Calculated properties

When chalcopyrite BeSiAs2 (I-42d) is calculated with PBEsol (remark: doubtful), the ε<sub>s</sub> is 12.

When gallium niobate (F-43m) (ε_[110] = +0.75%, uniaxial) is calculated with r2SCAN (remark: without LO-TO splitting), the highest optical phonon frequency at Γ is 1029 cm^-1.

We ran PET-OMat-S (machine-learned potential) on Ir<sub>4</sub>Mn (I4/m) (remark: not the ground state) and found that its atomic volume is 14 Å³ per atom.

We ran r2SCAN on CsI<sub>2</sub> (C2/m) (-1% (100) biaxial strain) and found that its min. optical phonon freq. at Γ (imag. as negative) is 14.86 cm^-1, its mean electronic dielectric constant ε<sub>∞</sub> is 4.130 and its static refractive index n(0) averaged over directions is 2.032.

We ran MS0 on SiCN2 (Pmn21) and found that its electron effective mass is 0.60 mₑ.

We ran HSE06 on Mo<sub>7</sub>Nb (Im-3m) (remark: doubtful: it includes the strain energy of another functional's geometry) and found that its formation enthalpy is -0.1 eV atom⁻¹.

When MgLuNO (P4/mmm) is calculated with PBEsol, the hole effective mass (harmonic mean over directions) is 0.234 mₑ, the Voigt–Reuss–Hill shear modulus is 130.3 GPa, the Young's modulus (Voigt–Reuss–Hill average) is 310.3 GPa, the elastic tensor component C<sub>11</sub> is 325.6 GPa and the elastic tensor component C<sub>12</sub> is 65.77 GPa.

We ran LDA on Ga<sub>4</sub>ScZr (F-43m) and found that its near-Fermi-level density of states (DOS, window half-width ≈ 0.2 eV) is 0.422 states/eV per atom.

We ran HSE06 on MoSi2-type AlAu<sub>2</sub> and found that its atomic volume is 16 Å³ per atom.

When CdHg<sub>5</sub>Se<sub>3</sub>Te<sub>3</sub> (P3m1) is calculated with PET-OMAD-S (machine-learned potential), the formation enthalpy is -0.2 eV atom⁻¹.

We ran r2SCAN+rVV10 on CoN<sub>2</sub>S<sub>2</sub>Si<sub>2</sub> (C2/m) (under 2 GPa) and found that its net magnetic moment μ is 0.1 μ_B/atom.

We ran PBEsol on Al<sub>3</sub>AsP<sub>2</sub> (I-4m2) (+0.5% (110) biaxial strain) and found that its min. optical phonon freq. at Γ (imag. as negative) is 101.8 cm^-1, its isotropic average of the lattice thermal conductivity tensor at 300 K is 41.40 W/m-K, its lattice thermal conductivity perpendicular to the c axis at 300 K is 46.91 W/m-K and its directionally averaged lattice thermal conductivity at 300 K without isotope scattering is 41.40 W/m-K.

When TlGaSSe (R3m) is calculated with HSE06+D3(BJ), the electron effective mass is 0.12 mₑ.

We ran HSE06 on nickel metasilicate (R-3) (same cell size and shape as NiGeO<sub>3</sub>) and found that its net magnetic moment μ is 0.4 μ_B/atom.

When CuFr<sub>2</sub>I<sub>6</sub>Mo (Fm-3m) is calculated with HSE06 (remark: not the ground state), the atomic volume is 39 Å³ per atom.

When GeHf<sub>2</sub>O<sub>8</sub>Si (I-4m2) is calculated with PBEsol, the formation enthalpy is -3.0 eV atom⁻¹.

When NbSi<sub>4</sub>VW<sub>2</sub> (Pmm2) is calculated with vdW-DF (remark: doubtful: it includes the strain energy of another functional's geometry), the formation enthalpy is 0.0 eV atom⁻¹.

We ran r2SCAN on InN<sub>4</sub>Sc<sub>2</sub>Y (I4/mmm) (ε_[110] = +2%, uniaxial) and found that its atomic volume is 13 Å³ per atom.

When discandium carbide (R-3m) is calculated with PET-MAD-S 1.6 (machine-learned potential), the atomic volume is 18 Å³ per atom.

We ran B3LYP on Ga<sub>5</sub>In<sub>3</sub>Sb<sub>8</sub> (I-4m2) and found that its calculated electronic band gap is 0.3 eV.

When FeRuGa6 (Pmn21) is calculated with PBEsol, the K<sub>0</sub> is 119 GPa.

When Cd<sub>3</sub>MnSe<sub>4</sub> (P-42m) is calculated with N12 (remark: doubtful: it includes the strain energy of another functional's geometry), the formation enthalpy is -0.4 eV atom⁻¹.

When wurtzite magnesium selenide (P6<sub>3</sub>mc) is calculated with rMGGAC, the calculated E<sub>g</sub> (direct) is 4.221 eV. When MgSe (zinc blende, F-43m) is measured, the band gap is 4.05 eV (300 K).

We ran PBEsol on Al<sub>3</sub>Bi<sub>2</sub>GaP<sub>2</sub> (R3m) and found that its elastic tensor component C<sub>44</sub> is 23.95 GPa, its Voigt-Reuss-Hill Poisson ratio ν<sub>VRH</sub> is 0.294, its polycrystalline longitudinal sound velocity is 4.207 km s⁻¹, its aggregate shear-wave velocity V<sub>S</sub> is 2.273 km s⁻¹ and its Debye temperature derived from elastic moduli is 255.9 K.